Calculated properties

TiNbSi4 (Amm2) by PBE+D2 (remark: doubtful: it includes the strain energy of another functional's geometry) -> heat of formation -0.50 eV atom⁻¹
Rb2SiF6 (Fm-3m) by optB88-vdW (remark: doubtful: it includes the strain energy of another functional's geometry) -> heat of formation -3.33 eV atom⁻¹; vs expt.: formation enthalpy = -2838 kJ/mol (single crystal, 298 K)
PtNiCo5Fe7 (Amm2) by PBEsol (remark: doubtful: it includes the strain energy of another functional's geometry) -> heat of formation 0.01 eV atom⁻¹
AlScGaInO6 (Cm) by PBE (remark: doubtful: it includes the strain energy of another functional's geometry) -> heat of formation -2.35 eV atom⁻¹
Nb4TaN5 (Amm2) by PBEsol -> heat of formation -1.37 eV atom⁻¹
VCu3Se2S2 (Cmm2) by PET-OMat-S (machine-learned potential) -> heat of formation -0.56 eV atom⁻¹
Si7C6Ge (Cm) by r2SCAN+rVV10 (remark: doubtful: it includes the strain energy of another functional's geometry) -> heat of formation -0.11 eV atom⁻¹
InAl5P3As3 (P1) by PBEsol (remark: doubtful: it includes the strain energy of another functional's geometry) -> heat of formation -0.45 eV atom⁻¹